Calculated properties

An In atom (bonded to 5 O; to 4 O without the defect; 2.72 Å from the defect) at an O vacancy holding one H (charge -1; as H on metal; the missing O was bonded to 4 In; nearest metals In at 1.9 Å, In at 2.0 Å, In at 2.5 Å, In at 2.7 Å and Ga at 3.6 Å) in amorphous InGaZnO4 with a low mass density of 5.53 g cm⁻³ was studied in DFT (r2SCAN) (remark: not checked against measurements; a learned potential made the glass; metals trap two of the electrons, and in HSE06 such forms are almost never as stable as charge +1; includes a lasting rearrangement of the glass; without the cell's charged background, about 0.2 eV higher per unit of positive charge; with the core hole its sign may differ), where its initial-state In 1s binding-energy shift (relative to its element's mean in the defect-free film) equals -0.61 eV and its initial-state In 1s binding-energy shift (relative to the same atom without the defect) equals -0.35 eV.
An In atom (bonded to 5 O; to 6 O without the defect; 2.48 Å from the defect) at an O vacancy (charge +2; the missing O was bonded to 3 In and 1 Ga; nearest metals Ga at 1.9 Å, In at 2.3 Å, In at 2.5 Å, In at 2.5 Å and In at 3.4 Å) in amorphous indium-gallium oxide (3:1 In:Ga) was studied in DFT (r2SCAN) (remark: not checked against measurements; a learned potential made the glass; includes a lasting rearrangement of the glass; without the cell's charged background, about 0.2 eV higher per unit of positive charge; with the core hole its sign may differ), where its initial-state In 1s binding-energy shift (relative to its element's mean in the defect-free film) equals 0.10 eV and its initial-state In 1s binding-energy shift (relative to the same atom without the defect) equals -0.18 eV.
An In atom (bonded to 6 O; 2.65 Å from the defect) at interstitial H (charge -1; as a hydroxyl; nearest metals In at 2.4 Å, In at 2.5 Å, In at 2.6 Å, In at 2.9 Å and In at 3.1 Å) in amorphous In-Ga-Zn-O (In:Ga:Zn = 10:1:1) was studied in DFT (r2SCAN) (remark: not checked against measurements; a learned potential made the glass; it may ionize in a larger cell; metals trap two of the electrons, and in HSE06 such forms are almost never as stable as charge +1; without the cell's charged background, about 0.2 eV higher per unit of positive charge; with the core hole its sign may differ), where its initial-state In 1s binding-energy shift (relative to its element's mean in the defect-free film) equals 0.02 eV and its initial-state In 1s binding-energy shift (relative to the same atom without the defect) equals 0.29 eV.
Within DFT (r2SCAN), an In atom (bonded to 5 O; to 4 O without the defect; 3.99 Å from the defect) at an O vacancy holding one H (charge -1; as H on metal; the missing O was bonded to 3 In and 1 Zn; nearest metals Zn at 1.7 Å, In at 2.1 Å, In at 2.4 Å, In at 2.5 Å and In at 3.5 Å) in amorphous In-Ga-Zn-O (In:Ga:Zn = 3:1:2) (remark: not checked against measurements; a learned potential made the glass; it may ionize in a larger cell; metals trap two of the electrons, and in HSE06 such forms are almost never as stable as charge +1; without the cell's charged background, about 0.2 eV higher per unit of positive charge; with the core hole its sign may differ) is found to have an initial-state In 1s binding-energy shift (relative to its element's mean in the defect-free film) of 0.12 eV and an initial-state In 1s binding-energy shift (relative to the same atom without the defect) of -0.05 eV.
An In atom (neighbours O at 2.15, 2.21, 2.24, 2.34, 2.35 and 2.57 Å; H at 1.81 Å; nearest metal In at 2.89 Å; 1.81 Å from the defect) at interstitial H (charge -1; as H on metal; nearest metals In at 1.8 Å, In at 2.2 Å, In at 2.5 Å, In at 3.0 Å and In at 3.2 Å) in amorphous indium-gallium oxide (2:1 In:Ga) was studied in DFT (r2SCAN) (remark: not checked against measurements; a learned potential made the glass; usually not the lowest form at this charge; includes a lasting rearrangement of the glass; without the cell's charged background, about 0.2 eV higher per unit of positive charge; with the core hole its sign may differ), where its initial-state In 1s binding-energy shift (relative to its element's mean in the defect-free film) equals 0.37 eV and its initial-state In 1s binding-energy shift (relative to the same atom without the defect) equals 0.16 eV.
Within DFT (r2SCAN), an In atom (bonded to 6 O; 3.46 Å from the defect) at an O vacancy holding one H (charge -1; as H on metal; the missing O was bonded to 3 In and 1 Ga; nearest metals Ga at 1.7 Å, In at 2.4 Å, In at 2.6 Å, In at 2.9 Å and In at 3.4 Å) in amorphous In-Ga-Zn-O (In:Ga:Zn = 3:1:1) (remark: not checked against measurements; a learned potential made the glass; it may ionize in a larger cell; metals trap two of the electrons, and in HSE06 such forms are almost never as stable as charge +1; includes a lasting rearrangement of the glass; without the cell's charged background, about 0.2 eV higher per unit of positive charge; with the core hole its sign may differ) is found to have an initial-state In 1s binding-energy shift (relative to its element's mean in the defect-free film) of -0.10 eV and an initial-state In 1s binding-energy shift (relative to the same atom without the defect) of -0.33 eV.
Within DFT (r2SCAN), an In atom (bonded to 6 O; 3.69 Å from the defect) at interstitial H (charge +1; as a hydroxyl; nearest metals Ga at 2.5 Å, Ga at 2.5 Å, Ga at 2.7 Å, Ga at 2.7 Å and Ga at 2.8 Å) in amorphous In-Ga-Zn oxide (In:Ga:Zn = 1:4:1) (remark: not checked against measurements; a learned potential made the glass; without the cell's charged background, about 0.2 eV higher per unit of positive charge; with the core hole its sign may differ) is found to have an initial-state In 1s binding-energy shift (relative to its element's mean in the defect-free film) of -0.14 eV and an initial-state In 1s binding-energy shift (relative to the same atom without the defect) of 0.13 eV.
An In atom (bonded to 6 O; 3.41 Å from the defect) at an O vacancy (charge +2; the missing O was bonded to 4 In; nearest metals In at 2.0 Å, In at 2.1 Å, In at 2.3 Å, In at 2.6 Å and In at 3.4 Å) in amorphous indium-zinc oxide (2:1 In:Zn) was studied in DFT (r2SCAN) (remark: not checked against measurements; a learned potential made the glass; without the cell's charged background, about 0.2 eV higher per unit of positive charge; with the core hole its sign may differ), where its initial-state In 1s binding-energy shift (relative to its element's mean in the defect-free film) equals 0.05 eV and its initial-state In 1s binding-energy shift (relative to the same atom without the defect) equals 0.04 eV.
An In atom (bonded to 5 O; 3.82 Å from the defect) at an O vacancy holding one H (charge +1; as H on metal; the missing O was bonded to 4 In; nearest metals In at 1.8 Å, In at 2.6 Å, In at 2.6 Å, In at 3.6 Å and In at 3.6 Å) in amorphous In2O3 was studied in DFT (r2SCAN) (remark: not checked against measurements; a learned potential made the glass; includes a lasting rearrangement of the glass; without the cell's charged background, about 0.2 eV higher per unit of positive charge; with the core hole its sign may differ), where its initial-state In 1s binding-energy shift (relative to its element's mean in the defect-free film) equals 0.05 eV and its initial-state In 1s binding-energy shift (relative to the same atom without the defect) equals -0.04 eV.
An In atom (bonded to 6 O; 3.80 Å from the defect) at an O vacancy holding one H (charge +1; as H on metal; the missing O was bonded to 2 In and 2 Zn; nearest metals Zn at 2.0 Å, In at 2.2 Å, In at 2.2 Å, Zn at 2.5 Å and Zn at 3.5 Å) in amorphous In-Ga-Zn-O (In:Ga:Zn = 2:1:1) was studied in DFT (r2SCAN) (remark: not checked against measurements; a learned potential made the glass; without the cell's charged background, about 0.2 eV higher per unit of positive charge; with the core hole its sign may differ), where its initial-state In 1s binding-energy shift (relative to its element's mean in the defect-free film) equals 0.03 eV and its initial-state In 1s binding-energy shift (relative to the same atom without the defect) equals 0.15 eV.
An In atom (bonded to 5 O; 3.34 Å from the defect) at interstitial H (charge -1; as a hydroxyl; nearest metals In at 2.7 Å, In at 2.7 Å, Ga at 2.9 Å, In at 3.0 Å and In at 3.0 Å) in amorphous indium-gallium oxide (1:1 In:Ga) was studied in DFT (r2SCAN) (remark: not checked against measurements; a learned potential made the glass; metals trap two of the electrons, and in HSE06 such forms are almost never as stable as charge +1; without the cell's charged background, about 0.2 eV higher per unit of positive charge; with the core hole its sign may differ), where its initial-state In 1s binding-energy shift (relative to its element's mean in the defect-free film) equals -0.11 eV and its initial-state In 1s binding-energy shift (relative to the same atom without the defect) equals -0.18 eV.
An In atom (bonded to 4 O; to 5 O without the defect; 1.87 Å from the defect) at an O vacancy (charge 0; the missing O was bonded to 4 In; nearest metals In at 1.7 Å, In at 1.9 Å, In at 2.1 Å, In at 2.6 Å and Zn at 3.2 Å) in amorphous In-Ga-Zn-O (In:Ga:Zn = 5:1:3) was studied in DFT (r2SCAN) (remark: not checked against measurements; a learned potential made the glass; it may ionize in a larger cell; with the core hole its sign may differ), where its initial-state In 1s binding-energy shift (relative to its element's mean in the defect-free film) equals 0.36 eV and its initial-state In 1s binding-energy shift (relative to the same atom without the defect) equals 0.39 eV.
Within DFT (r2SCAN), an In atom (with a share of the trapped electrons; neighbours O at 2.14, 2.17, 2.28, 2.37 and 2.40 Å; nearest metal In at 2.81 Å; 2.97 Å from the defect) at interstitial H (charge -1; as a hydroxyl; nearest metals Zn at 2.3 Å, Zn at 2.4 Å, Ga at 2.5 Å, In at 2.7 Å and In at 3.0 Å) in amorphous In-Ga-Zn-O (In:Ga:Zn = 1:2:1) (remark: not checked against measurements; a learned potential made the glass; metals trap two of the electrons, and in HSE06 such forms are almost never as stable as charge +1; without the cell's charged background, about 0.2 eV higher per unit of positive charge; with the core hole its sign may differ) is found to have an initial-state In 1s binding-energy shift (relative to its element's mean in the defect-free film) of -0.05 eV and an initial-state In 1s binding-energy shift (relative to the same atom without the defect) of -0.12 eV.
Within DFT (r2SCAN), an In atom (bonded to 5 O; 2.56 Å from the defect) at an O vacancy holding one H (charge +1; as H on metal; the missing O was bonded to 3 In; nearest metals In at 2.1 Å, In at 2.3 Å, In at 2.6 Å, In at 2.9 Å and In at 3.3 Å) in amorphous In-Ga-Zn-O (In:Ga:Zn = 5:1:6) (remark: not checked against measurements; a learned potential made the glass; without the cell's charged background, about 0.2 eV higher per unit of positive charge; with the core hole its sign may differ) is found to have an initial-state In 1s binding-energy shift (relative to its element's mean in the defect-free film) of 0.48 eV and an initial-state In 1s binding-energy shift (relative to the same atom without the defect) of 0.58 eV.
Within DFT (r2SCAN), an In atom (with a share of the trapped electrons; neighbours O at 2.15, 2.20, 2.26, 2.37 and 2.51 Å; nearest metal Ga at 2.81 Å; 1.71 Å from the defect) at an O vacancy holding one H (charge -1; as H on metal; the missing O was bonded to 3 In and 1 Zn; nearest metals Ga at 1.7 Å, In at 1.7 Å, In at 2.5 Å, In at 2.9 Å and Zn at 3.2 Å) in amorphous In-Ga-Zn oxide (In:Ga:Zn = 4:1:1) (remark: not checked against measurements; a learned potential made the glass; metals trap two of the electrons, and in HSE06 such forms are almost never as stable as charge +1; without the cell's charged background, about 0.2 eV higher per unit of positive charge; with the core hole its sign may differ) is found to have an initial-state In 1s binding-energy shift (relative to its element's mean in the defect-free film) of 0.18 eV and an initial-state In 1s binding-energy shift (relative to the same atom without the defect) of 0.33 eV.
An In atom (bonded to 6 O; 3.37 Å from the defect) at an O vacancy holding one H (charge +1; as H on metal; the missing O was bonded to 1 In and 2 Ga; nearest metals Ga at 2.1 Å, Ga at 2.4 Å, In at 2.7 Å, Zn at 3.2 Å and Zn at 3.2 Å) in amorphous In-Ga-Zn-O (In:Ga:Zn = 2:1:2) was studied in DFT (r2SCAN) (remark: not checked against measurements; a learned potential made the glass; without the cell's charged background, about 0.2 eV higher per unit of positive charge; with the core hole its sign may differ), where its initial-state In 1s binding-energy shift (relative to its element's mean in the defect-free film) equals -0.02 eV and its initial-state In 1s binding-energy shift (relative to the same atom without the defect) equals 0.34 eV.